monoclinic ZrO2 (P21/c), Nb on Zr's site next to interstitial O, charge -2, spin 1/2, about C1 symmetry, nucleus: O with 1 Nb at 2.09 Å, 2 Zr at 2.09 to 2.17 Å and 2 O at 2.32 to 2.37 Å, part of the defect, 2.09 Å from the atom with the most spin
functional: r2SCAN on HSE06 geometries
remark: in a test radical the isotropic part was over 25% off the all-electron value
isotropic ¹⁷O hyperfine coupling a: -3.69 MHz
axial ¹⁷O hyperfine coupling b (A∥ = a + 2b): -4.64 MHz

B1 MgO, (H_i–Na_Mg) defect complex, charge -1, spin 1/2, about C3v symmetry, nucleus: O with 1 H at 1.95 Å, 5 Mg at 1.98 to 2.17 Å and 1 Na at 2.30 Å, 1.95 Å from the atom with the most spin, mean of 3 alike
functional: r2SCAN on HSE06 geometries
remark: this charge is never the stable one; in a test radical the isotropic part was over 25% off the all-electron value
isotropic ¹⁷O hyperfine coupling a: -84.7 MHz
axial ¹⁷O hyperfine coupling b (A∥ = a + 2b): -18.8 MHz

rutile GeO2, Mo_Ge, charge +1, spin 1/2, about D2h symmetry, nucleus: O with 2 Ge at 1.89 to 1.94 Å and 1 Mo at 1.94 Å, 1.94 Å from the atom with the most spin, mean of 4 alike
functional: PBEsol on HSE06 geometries
isotropic ¹⁷O hyperfine coupling a: 3.57 MHz
axial ¹⁷O hyperfine coupling b (A∥ = a + 2b): -3.12 MHz
quadrupole coupling eQVzz/h of ¹⁷O: 3.44 MHz
net spin on the atom (in its Voronoi cell): 0.027 electrons

corundum (Al2O3), Ta_Al, charge 0, spin 1, about C3 symmetry, nucleus: O with 3 Al at 1.84 to 2.01 Å and 1 Ta at 2.11 Å, 2.11 Å from the atom with the most spin, mean of 3 alike
functional: HSE06 hybrid DFT
isotropic ¹⁷O hyperfine coupling a: -0.75 MHz
axial ¹⁷O hyperfine coupling b (A∥ = a + 2b): -1.47 MHz
quadrupole coupling eQVzz/h of ¹⁷O: 2.63 MHz
field-gradient asymmetry η: 0.46
net spin on the atom (in its Voronoi cell): 0.054 electrons
net p spin on the atom (in its PAW sphere): 0.007 electrons

ferroelectric orthorhombic HfO2, (N_O–N_O) defect complex, charge +3, spin 1/2, on the O site with 3 Hf at a mean 2.10 Å and the O site with 4 Hf at a mean 2.18 Å, about C1 symmetry, nucleus: O with 3 Hf at 2.02 to 2.10 Å, 2.87 Å from the atom with the most spin
functional: r2SCAN on HSE06 geometries
remark: the electron may be partly the host's own; in a test radical the isotropic part was over 25% off the all-electron value
isotropic ¹⁷O hyperfine coupling a: -7.63 MHz
axial ¹⁷O hyperfine coupling b (A∥ = a + 2b): -2.71 MHz

HfO4Zr (Pc), (Sc_Hf–La_Hf) defect complex, polar orthorhombic phase, Hf and Zr in alternate (001) planes, charge -1, spin 1/2, about C1 symmetry, nucleus: O with 1 O at 2.08 Å, 1 Zr at 2.09 Å, 1 Sc at 2.10 Å and 1 La at 2.31 Å, with the most spin
functional: PBEsol on HSE06 geometries
remark: this charge is never the stable one
isotropic ¹⁷O hyperfine coupling a: -42.7 MHz
axial ¹⁷O hyperfine coupling b (A∥ = a + 2b): -71.1 MHz
quadrupole coupling eQVzz/h of ¹⁷O: -7.07 MHz
net spin on the atom (in its Voronoi cell): 0.450 electrons

alpha-quartz O2Si, (N_O–Hf_Si) defect complex, charge +1, spin 1, about C1 symmetry, nucleus: O with 1 Si at 1.62 Å and 1 Hf at 1.91 Å, 2.73 Å from the atom with the most spin
functional: HSE06 hybrid DFT
isotropic ¹⁷O hyperfine coupling a: -6.16 MHz
axial ¹⁷O hyperfine coupling b (A∥ = a + 2b): -3.36 MHz
quadrupole coupling eQVzz/h of ¹⁷O: -2.61 MHz
field-gradient asymmetry η: 0.26
net spin on the atom (in its Voronoi cell): 0.038 electrons
net s spin on the atom (in its PAW sphere): 0.002 electrons

cubic O3Y2, (Si_Y–N_O) defect complex, charge -1, spin 1/2, on the Y site with 6 O at a mean 2.28 Å, about C1 symmetry, nucleus: O with 4 Y at 2.23 to 2.30 Å, 4.26 Å from the atom with the most spin
functional: PBEsol on HSE06 geometries
remark: this charge is never the stable one
isotropic ¹⁷O hyperfine coupling a: -15.9 MHz
axial ¹⁷O hyperfine coupling b (A∥ = a + 2b): -3.03 MHz
quadrupole coupling eQVzz/h of ¹⁷O: -1.03 MHz
net spin on the atom (in its Voronoi cell): 0.061 electrons

A-La2O3, (Y_La–Y_La) defect complex, charge -1, spin 1/2, about C1 symmetry, nucleus: O with 1 Y at 2.27 Å and 3 La at 2.33 to 2.46 Å, 4.62 Å from the atom with the most spin
functional: HSE06 hybrid DFT
remark: the defect's images may have set the spin's place
isotropic ¹⁷O hyperfine coupling a: -2.50 MHz
axial ¹⁷O hyperfine coupling b (A∥ = a + 2b): -3.30 MHz
quadrupole coupling eQVzz/h of ¹⁷O: 0.92 MHz
field-gradient asymmetry η: 0.63
net spin on the atom (in its Voronoi cell): 0.058 electrons
net p spin on the atom (in its PAW sphere): 0.013 electrons

wurtzite OZn, (Ga_Zn–Cu_Zn) defect complex, charge +1, spin 1/2, about C1 symmetry, nucleus: O with 1 Ga at 1.84 Å, 2 Zn at 2.01 Å and 1 Cu at 2.20 Å, 2.2 Å from the atom with the most spin
functional: r2SCAN on HSE06 geometries
remark: in a test radical the isotropic part was over 25% off the all-electron value
isotropic ¹⁷O hyperfine coupling a: 3.46 MHz
axial ¹⁷O hyperfine coupling b (A∥ = a + 2b): 0.65 MHz